{"formula": "GeWO5", "sg": "Pmma", "xc": "DFT-LDA", "remark": "doubtful", "density of states within about 0.4 eV of the Fermi energy [states/eV per atom]": 0.169}
{"formula": "Pd2Ge", "sg": "P63/mmc", "xc": "TPSS", "density of states within about 0.2 eV of the Fermi energy [states/eV per atom]": 0.566}
{"formula": "Sr2Hf2SiCl5", "sg": "Immm", "case": "-0.5% biaxial strain in the (010) plane", "xc": "GGA-PBEsol", "length of lattice vector a [Å]": 3.876, "lattice parameter b [Å]": 7.563, "length of lattice vector c [Å]": 15.94, "crystallographic density Dx [g/cm3]": 5.243, "⟨dNN⟩ [Å]": 2.661, "shortest Si nearest-neighbour distance [Å]": 2.533}
{"formula": "Ru2PtNiGe4", "sg": "Pm", "case": "-2% uniaxial strain along [100]", "xc": "MACE-MPA-0 (machine-learned potential)", "cell volume per atom [Å3/atom]": 15.3}
{"formula": "CdZnSSe", "sg": "P3m1", "case": "at 4 GPa", "xc": "DFT-LDA", "frequency of the lowest Γ-point optical mode (negative values denote imaginary frequencies) [cm^-1]": 22.91}
{"formula": "B2AlAsSb2", "sg": "P3m1", "xc": "r2SCAN meta-GGA", "frequency of the lowest Γ-point optical mode (negative values denote imaginary frequencies) [cm^-1]": 74.22}
{"formula": "CdIn2GeO6", "sg": "P-6m2", "xc": "MACE-MPA-0 (machine-learned potential)", "cell volume per atom [Å3/atom]": 13.8}
{"formula": "Mn3Fe4Co", "sg": "C2/m", "xc": "GGA-PBE", "remark": "doubtful: it includes the strain energy of another functional's geometry", "heat of formation [eV per atom]": 0.08}
{"formula": "ordered Hg0.5Zn0.5Se", "sg": "P3m1", "xc": "SevenNet-0 (machine-learned potential)", "frequency of the lowest Γ-point optical mode (negative values denote imaginary frequencies) [cm^-1]": 10.95}
{"formula": "Hf3Mo2WC3N3", "sg": "P31m", "case": "-2% biaxial strain in the (0001) plane", "xc": "GGA-PBEsol", "strain component in the direction normal to (0001) [%]": 0.654}
{"formula": "ordered Hf0.5Zr0.5Br4", "sg": "P2", "xc": "GGA-PBE", "remark": "doubtful: it includes the strain energy of another functional's geometry", "heat of formation [eV per atom]": -1.53}
{"formula": "Al", "sg": "Fm-3m", "xc": "GGA-PBEsol", "density of states within about 0.2 eV of the Fermi energy [states/eV per atom]": 0.391, "mean carrier speed at the Fermi energy [10⁵ m/s]": 14.95, "Hill shear modulus [GPa]": 34.73, "Hill-averaged Young's modulus [GPa]": 91.45, "elastic stiffness constant C11 [GPa]": 122.2, "elastic stiffness constant C12 [GPa]": 63.49, "expt.": "shear modulus = 26.1 GPa (293 K), Young's modulus = 70 GPa (thin rod), C11 = 106.75 GPa (single crystal, 298 K), C12 = 61 GPa (fcc, single crystal, 298 K)"}
{"formula": "SnSi6C7", "sg": "R3m", "case": "at 8 GPa", "xc": "r2SCAN meta-GGA", "conduction-band effective mass [m0]": 0.44}
{"formula": "NdIrAuSi3", "sg": "P-6m2", "xc": "GGA-PBEsol", "density of states within about 0.2 eV of the Fermi energy [states/eV per atom]": 2.707, "spin polarization near EF [%]": 85.31, "largest local magnetic moment (spin contribution) [Bohr magnetons]": 3.266}
{"formula": "Sn2TiTaO6", "sg": "Pmm2", "xc": "r2SCAN meta-GGA", "remark": "doubtful", "distance from tantalum to the furthest atom in its first coordination sphere [Å]": 2.269}
{"formula": "PtPdGe2", "sg": "Pmc21", "xc": "PET-OMAD-S (machine-learned potential)", "bulk elastic modulus [GPa]": 145}
{"formula": "CrFeSb2", "sg": "P-3m1", "xc": "DFT-LDA", "remark": "doubtful: the run may have ended in a false, metastable or unconverged electronic or spin state", "density of states within about 0.2 eV of the Fermi energy [states/eV per atom]": 1.904, "mean carrier speed at the Fermi energy [10⁵ m/s]": 1.541, "largest local magnetic moment (spin contribution) [Bohr magnetons]": 0.000}
{"formula": "zinc-blende aluminum phosphide", "sg": "F-43m", "case": "-4.5% uniaxial strain along [110], other dimensions held", "xc": "DFT-LDA", "frequency of the lowest Γ-point optical mode (negative values denote imaginary frequencies) [cm^-1]": 463.5}
{"formula": "AuAlTe2", "sg": "R-3m", "xc": "PET-MAD-S 1.6 (machine-learned potential)", "remark": "without LO-TO splitting", "highest phonon wavenumber at q = 0 (without LO–TO splitting) [cm^-1]": 256}
{"formula": "Ga3B3N5As", "sg": "P3m1", "case": "-1.6% biaxial strain in the (0001) plane", "xc": "PBE+D3(BJ)", "strain energy [meV atom⁻¹]": 7.523, "average of the two in-plane principal stresses (tension taken as positive) [GPa]": -7.575}
{"formula": "ordered Sn0.875Si0.125", "sg": "P3m1", "case": "+0.75% biaxial strain in the (0001) plane", "xc": "GFN1-xTB (tight binding)", "strain energy [meV atom⁻¹]": 1.350, "average of the two in-plane principal stresses (tension taken as positive) [GPa]": 0.876}
{"formula": "AlB3N4", "sg": "Imm2", "case": "at 0.5 GPa", "xc": "PBE+D3(BJ)", "length of lattice vector a [Å]": 2.636, "lattice parameter b [Å]": 13.04, "length of lattice vector c [Å]": 4.703, "crystallographic density Dx [g/cm3]": 2.370, "⟨dNN⟩ [Å]": 1.499, "shortest N nearest-neighbour distance [Å]": 1.366}
{"formula": "rhombohedral bismuth ferrite", "case": "-4.5% biaxial strain in the (0001) plane", "xc": "GGA-PBEsol", "remark": "not the ground state", "density of states within about 0.2 eV of the Fermi energy [states/eV per atom]": 0.556, "spin polarization near EF [%]": -61.90, "largest local magnetic moment (spin contribution) [Bohr magnetons]": 2.829, "expt.": "unstrained BiFeO3 (R3c): ordered moment = 3.8 μB (for Fe, approximate)"}
{"formula": "ordered In0.5Ga0.5N", "sg": "R3m", "xc": "PET-OMat-S (machine-learned potential)", "cell volume per atom [Å3/atom]": 13.9}